DFT results

Crystal, Symmetry, Theory, ΔE_mix vs. Cm Cd₃HgTe₄ and Cm Cd₃HgS₄ [meV per atom]
ordered Cd₀.₇₅Hg₀.₂₅Te₀.₂₅S₀.₇₅, Cm, DFT (PBEsol), 31.66